DFT results

r²SCAN run on (110)-oriented AuSb surface in Fm-3m, cubic, thickness t = 4.0 Å finished: calculated band gap = 0.0 eV
r²SCAN run on PdPt5Ge3 in Amm2, orthorhombic finished: calculated band gap = 0.0 eV
GGA-PBEsol run on TlAlPo2 in I4/mcm, tetragonal finished: energy of formation = -0.2 eV/atom
HSE06 run on Ti3Nb2Al2 in R-3m, (0001) surface, 20.0 Å film finished: density of states within about 0.2 eV of the Fermi level = 0.834 states/eV per atom
GGA-PBEsol run on ScFe4P2 in P42/mnm, tetragonal, Pt_Fe, 1-in-16 replacement finished: density of states within about 0.4 eV of the Fermi level = 0.928 states/eV per atom, spin polarisation near the Fermi level = -5.48 %, net spin moment of the cell = 11.69 μB, largest spin moment on one atom = 1.394 μB
DD-r2SCANH run on Na2LaBiTe4 in P2/m, monoclinic, neutral Bi_i, supercell size: 32 atoms (remark: doubtful) finished: calculated widest gap near the Fermi level = 0.767 eV
HSE06 run on SrAgCuGe2 in I-4m2, tetragonal, neutral Ag_i, supercell size: 25 atoms finished: density of states within about 0.4 eV of the Fermi level = 0.258 states/eV per atom
HSEsol run on MoPtNi2 in Pnma, orthorhombic, neutral Mo_Ni (site 2 of 2), supercell size: 32 atoms finished: density of states within about 0.4 eV of the Fermi level = 0.492 states/eV per atom
HSE06 run on HfTa5C6 in P-3m1, Sc substituting for Hf, 1 in 4 finished: density of states within about 0.4 eV of the Fermi level = 0.251 states/eV per atom
PET-OMat-S (machine-learned potential) run on Ga4Al3P7 in I-4m2 finished: energy of formation = -0.5 eV/atom
LDA run on In2Ga4Te5Se, As_Te (site 3 of 5) in a sheet, 1-in-15 replacement (remark: doubtful: it includes the strain energy of another functional's geometry) finished: substitution energy = 1.3 eV
optB88-vdW run on scheelite-type YVO4 in I41/a, tetragonal, Ag_Y, 1-in-4 replacement finished: net spin moment of the cell = 2 μB, largest spin moment on one atom = 0.586 μB